Simulation summary

We ran r2SCAN on the (110) surface of tetragonal AuHfPt2 [P4/mmm] (4.9 Å thick film) and found that its mean NN distance is 2.688 Å, its slab thickness between the outermost nuclei is 2.932 Å and its shortest interatomic contact is 2.630 Å.
When a neutral Cu antisite on the Pt site (4-fold site) in tetragonal Ba2CuGe4Pt3 [P-4m2] (30-site supercell, all Δμ = 0 relative to the elemental phases) is calculated with LDA (remark: doubtful: it includes the strain energy of another functional's geometry), the E_form is 1.2 eV.
When beta-cristobalite-type GeO2 [I-42d] is calculated with HSE06, the median photon energy of the optical transitions is 12.94 eV.
We ran r2SCAN on a substitutional W impurity at the Hf site (site 1 of 2) in tetragonal CaHf3Pd12 [P4/mmm] (sublattice concentration 1/6) and found that its lattice parameter along the a axis is 3.988 Å, its lattice parameter c is 16.07 Å, its ⟨d⟩ from the doped site to its 12 NNs is 2.769 Å and its change in cell volume per atom is -0.693 %.
When the (001) surface of tetragonal ordered Hf0.4Zr0.6N [I4/mmm] (11.3 Å thick film) is calculated with r2SCAN, the mean NN distance is 2.222 Å, the slab thickness between the outermost nuclei is 9.285 Å and the shortest interatomic contact is 2.132 Å.
When orthorhombic Co5Ti [Cmmm] is calculated with LDA, the near-Fermi-level density of states (DOS, window half-width ≈ 0.2 eV) is 1.118 states/eV per atom, the degree of spin polarisation around EF is -40.92 % and the maximum local spin moment is 1.260 μB.
We ran HISS on the (100) surface of tetragonal Ge2MnPdSr [I-4m2] (4.3 Å thick film) and found that its near-Fermi-level density of states (DOS, window half-width ≈ 0.2 eV) is 0.373 states/eV per atom, its degree of spin polarisation around EF is 5.31 % and its maximum local spin moment is 4.317 μB.
We ran r2SCAN on neutral O in an interstitial position in cubic AgIn2 [Fm-3m] (24-atom supercell, Ag-rich conditions) (remark: doubtful) and found that its E_form is -1.1 eV.